DFT results

1. rhombohedral PtRh₃Y₂ (R-3m), (10-11)-oriented surface, top layer Y, then Rh₂Pt: r2SCAN meta-GGA work function 2.31 eV
2. CaTi2O4-type Al₂MgO₄, interstitial O: HSE06 hybrid DFT (remark: further charges may be stable) transition level above valence band (0/-1) 4.30 eV, transition level below conduction band (0/-1) 2.82 eV, transition level above valence band (-1/-2) 5.34 eV, transition level below conduction band (-1/-2) 1.78 eV
3. monoclinic Al₁₄Ca₁₁O₃₂ (C2), Al-on-Ca antisite, 4c site at fractional coordinates (0.13, 0.36, 0.39), growth optimized for forming this defect: r2SCAN with HSE06 band edges (remark: further charges may be stable) formation energy with Fermi level in mid gap 0.28 eV
4. Ga2Se3 (I41md), (101) surface, ending in half a plane of Ga over Se, from the bulk band edges: r2SCAN+rVV10 ionization energy 6.01 eV
5. monoclinic RuAsSe (P2₁), substitutional F on the Se site, 2a site at x = 0.35, y = 0.88, z = 0.88, growth conditions giving the lowest defect formation energy: r2SCAN with HSE06 band edges formation energy with Fermi level in mid gap 1.65 eV
6. hexagonal Bi₅TiLa₃ (P6₃/mcm), (10-10)-oriented surface, top layer La, then Bi: r2SCAN+rVV10 surface energy 0.70 J/m2
7. chalcopyrite GaAgSe₂, Ga-on-Se antisite, optimal growth conditions for forming the defect: r2SCAN with HSE06 band edges (remark: further charges may be stable) formation energy with Fermi level in mid gap 2.33 eV
8. hexagonal InMnO₃ (P6₃/mmc), (10-10)-oriented surface, top layer MnO₂, then In₂O₂, from the bulk band edges: r2SCAN+U ionization energy 4.86 eV
9. kappa-Ga2O3 (Pna21), Ga and O on each other's sites, charge: 0: r2SCAN meta-GGA (remark: ends as another defect, in which an exchanged atom lies far from the site that it was given) energy to exchange two nearby atoms 9.32 eV
10. Ag3SbSe2S2 (C2), self-trapped hole: r2SCAN+rVV10 (remark: no self-trapped carrier was found) trapping energy 0.00 eV
11. Li2(OH)I (Pnma), interstitial I: DD-RSH-CAM transition level above valence band (+1/0) 2.73 eV, transition level below conduction band (+1/0) 4.60 eV, transition level above valence band (0/-1) 2.91 eV, transition level below conduction band (0/-1) 4.42 eV
12. monoclinic CdMg₂Se₃ (Cc), interstitial Se, optimal growth conditions for forming the defect: r2SCAN+rVV10 with HSE06 band edges formation energy with Fermi level in mid gap 1.73 eV
13. BiMgVO5 (P21/c), Pb on Bi's site: r2SCAN with HSE06 band edges transition level above valence band (0/-1) 1.39 eV, transition level below conduction band (0/-1) 3.00 eV
14. shandite Sn₂Ni₃S₂, (01-12)-oriented surface, top layer NiSn₂, then S: r2SCAN meta-GGA work function 4.18 eV
15. Bi2O2Te0.625Se0.375 (I4/mmm), random alloy: r2SCAN meta-GGA (remark: The cell didn't keep the structure that is given, since the atoms of one kind of site moved 0.09 Å together, so its values are those of a distorted form) volume 20.0 Å³/atom
16. ZnTe, substitutional As on the Te site: r2SCAN+rVV10 with HSE06 band edges transition level above valence band (0/-1) 0.07 eV, transition level below conduction band (0/-1) 2.24 eV; vs experimental value: ZnTe (F-43m): defect level above the valence band = 79 meV (for As, acceptor)
17. Nb3VO8 (Cm), (010) surface, ending in Nb3VO8 over Nb3VO8: r2SCAN meta-GGA surface energy 0.82 J/m2
18. monoclinic Y₁₅LaO₂₄ (C2), (011)-oriented surface, top layer 3 O, then 6 O, from the bulk band edges: r2SCAN meta-GGA ionization energy 6.00 eV
19. lonsdaleite Si, substitutional Ga dopant: r2SCAN with HSE06 band edges transition level above valence band (0/-1) 0.04 eV, transition level below conduction band (0/-1) 0.93 eV; vs experimental value: Si (Fd-3m): defect level above the valence band = 0.074 eV (for Ga, shallow acceptor); Si (diamond, Fd-3m): defect level above the valence band = 0.072 eV (single crystal, for Ga, acceptor)
20. monoclinic TlLiHPO₃ (C2), Tl vacancy defect: r2SCAN+rVV10 with HSE06 band edges (remark: further charges may be stable) unpaired electrons (charge -1) 0.00, unpaired electrons (charge -2) 1
21. cubic AlRhRuZr (F-43m), (111)-oriented surface, top layer Rh, then Al: r2SCAN meta-GGA work function 4.58 eV
22. LaScNi2Ga2 (P-3m1), (10-11) surface, ending in half a plane of Sc over Ni: r2SCAN meta-GGA surface energy 1.31 J/m2
23. SrSb2O4 (C2/m): HSE06 hybrid DFT calculated layer band gap 4.33 eV
24. monoclinic Ba₄MgC₄N₈F₂ (P2₁/c), migration of the F vacancy, ion charge: -1, path: the easiest that leads in all three directions: r2SCAN on a learned potential's paths migration barrier in all three directions 3.27 eV